First-principles data

BiTaO4 [P-1] by r2SCAN -> total (electronic + ionic) dielectric constant 53; vs observed: BiTaO4 (phase not stated): static permittivity = 43.5 (ceramic, microwave frequency)